Calculated properties

[r²SCAN] wurtzite AlN with O on 6.25% of the anion sites and compensating vacancies on 2.08% of the cation sites, (0001) film at +1% biaxial strain, Al47N45O3 cell (remark: the same calculation in r2SCAN+rVV10 missed its lab check): ion-clamped dielectric constant perpendicular to c = 4.10, ε∞ parallel to c = 4.25
[r²SCAN+rVV10] wurtzite AlN with Zn on 8.33% of the cation sites and Ti on 8.33% of the cation sites, (0001) film at -1% biaxial strain, one quasi-random Al40Zn4Ti4N48 cell (remark: this method missed its lab check): ion-clamped dielectric constant perpendicular to c = 4.68, ε∞ parallel to c = 5.09
[r²SCAN] wurtzite AlN with Yb on 16.7% of the cation sites, stress-free, one quasi-random Al40Yb8N48 cell (remark: the same calculation in r2SCAN+rVV10 missed its lab check): ion-clamped dielectric constant perpendicular to c = 4.61, ε∞ parallel to c = 4.78
[GGA-PBEsol] wurtzite GaN doped with Ge (18.8% of cation sites), charge-compensated by cation vacancies (6.25% of cation sites), zero stress, one Ga36Ge9N48 special quasirandom structure (SQS) (remark: the same calculation in r2SCAN+rVV10 missed its lab check): ion-clamped dielectric constant perpendicular to c = 5.86, ε∞ parallel to c = 6.01
[GGA-PBEsol] wurtzite GaN doped with 33.3% Sc on the cation sites, (0001) film, biaxial strain ε = +1%, one quasi-random cation arrangement in a Ga32Sc16N48 cell (remark: the same calculation in r2SCAN+rVV10 missed its lab check): ion-clamped dielectric constant perpendicular to c = 6.29, ε∞ parallel to c = 6.51
[LDA] wurtzite-type AlN with beryllium substituted on 16.7% and zirconium on 16.7% of the cation sites, zero stress, one Al32Be8Zr8N48 special quasirandom structure (SQS) (remark: the same calculation in r2SCAN+rVV10 missed its lab check): ion-clamped dielectric constant perpendicular to c = 5.48, ε∞ parallel to c = 5.71
[GGA-PBEsol] wurtzite GaN doped with 8.33% In on the cation sites, (0001) film, biaxial strain ε = -1%, one quasi-random cation arrangement in a Ga44In4N48 cell (remark: the same calculation in r2SCAN+rVV10 missed its lab check): ion-clamped dielectric constant perpendicular to c = 5.96, ε∞ parallel to c = 6.24
[r²SCAN] layer-ordered wurtzite GaN with Sc on 41.7% of cation sites, all in every second (0001) cation layer, no external stress, supercell composition Ga28Sc20N48 (remark: the same calculation in r2SCAN+rVV10 missed its lab check): ion-clamped dielectric constant perpendicular to c = 5.98, ε∞ parallel to c = 5.87